Sc2HfS4 (Cmmm) / rVV10 / density of electronic states g(E) within roughly 0.2 eV on either side of the Fermi level 0.450 states/eV per atom
MgYSiGe2 (P3m1), lattice parameters set to MgYGaGe2 values / HSE06 / density of electronic states g(E) within roughly 0.2 eV on either side of the Fermi level 0.376 states/eV per atom
As2O2Se (I4/mmm) / LDA / density of electronic states g(E) within roughly 0.2 eV on either side of the Fermi level 0.063 states/eV per atom
Ga2Al2N3P (P3m1), ε_biax = +1.6% in the (0001) plane, all other strains zero / PBEsol / density of electronic states g(E) within roughly 0.2 eV on either side of the Fermi level 0.048 states/eV per atom / strain energy Es 6.987 meV per atom / average of the two in-plane principal stresses (tension taken as positive) 5.298 GPa
BaMgZnGa2 (I-4m2), uniaxially strained by +2% along [110] / r2SCAN / density of electronic states g(E) within roughly 0.2 eV on either side of the Fermi level 0.419 states/eV per atom / strain energy Es 2.039 meV per atom / uniaxial normal stress (compression negative) 1.322 GPa
1T-hafnium(IV) telluride (P-3m1), P = 1 GPa / r²SCAN+D3(BJ) / density of electronic states g(E) within roughly 0.2 eV on either side of the Fermi level 0.188 states/eV per atom / mean carrier speed at the Fermi energy 3.920 10⁵ m/s
BaAuGe (P-6m2) / PBEsol / density of electronic states g(E) within roughly 0.2 eV on either side of the Fermi level 0.867 states/eV per atom / mean carrier speed at the Fermi energy 3.338 10⁵ m/s / direction-averaged Drude plasma frequency 4.038 eV / unscreened plasma energy in the basal plane 4.764 eV / Drude plasma energy ħω_p along the c axis 1.878 eV / ⟨ρλ⟩ (orientational average) 16.17 10⁻¹⁶ Ω m²
Rb2TaCl6 (Fm-3m) / PBEsol / density of electronic states g(E) within roughly 0.2 eV on either side of the Fermi level 0.996 states/eV per atom / Hill-averaged shear modulus GH 7.46 GPa / E_VRH 18.92 GPa / C11 20.88 GPa / C12 9.95 GPa / C44 9.20 GPa
L12 PtPd3 (Pm-3m) / HSE06 / density of electronic states g(E) within roughly 0.2 eV on either side of the Fermi level 1.300 states/eV per atom / mean carrier speed at the Fermi energy 3.270 10⁵ m/s
BaPt2As (I-42d), P = 1.5 GPa / PBEsol / density of electronic states g(E) within roughly 0.2 eV on either side of the Fermi level 0.318 states/eV per atom
MnCoGa (I4mm) / LDA / density of electronic states g(E) within roughly 0.2 eV on either side of the Fermi level 1.154 states/eV per atom / mean carrier speed at the Fermi energy 1.935 10⁵ m/s / DOS spin polarization near EF -36.11 % / maximum site-projected spin moment 2.472 μB
Co4Al3Ge (P4/mmm), -2% biaxial strain parallel to (001) / r2SCAN / density of electronic states g(E) within roughly 0.2 eV on either side of the Fermi level 0.293 states/eV per atom / DOS spin polarization near EF 51.55 % / maximum site-projected spin moment 0.764 μB / strain energy Es 8.767 meV per atom / average of the two in-plane principal stresses (tension taken as positive) -6.250 GPa
TiMoGe (Pmm2), lattice parameters set to TiNbGe values / PBEsol / density of electronic states g(E) within roughly 0.2 eV on either side of the Fermi level 0.589 states/eV per atom / ⟨ρλ⟩ (orientational average) 21.54 10⁻¹⁶ Ω m²
ScZnGa5 (P4/mmm), lattice parameters set to YZnGa5 values / HISS / density of electronic states g(E) within roughly 0.2 eV on either side of the Fermi level 0.289 states/eV per atom
SrLaRu2Ge2 (P4mm) / r2SCAN / density of electronic states g(E) within roughly 0.2 eV on either side of the Fermi level 0.679 states/eV per atom / direction-averaged Drude plasma frequency 2.551 eV / unscreened plasma energy in the basal plane 2.454 eV / Drude plasma energy ħω_p along the c axis 2.735 eV / ⟨ρλ⟩ (orientational average) 22.41 10⁻¹⁶ Ω m² / in-plane ρλ product 24.03 10⁻¹⁶ Ω m²
SrGaB2O6 (R-3), +0.5% biaxial strain parallel to (0001) / PBEsol / density of electronic states g(E) within roughly 0.2 eV on either side of the Fermi level 0.719 states/eV per atom / strain energy Es 0.401 meV per atom / average of the two in-plane principal stresses (tension taken as positive) 0.973 GPa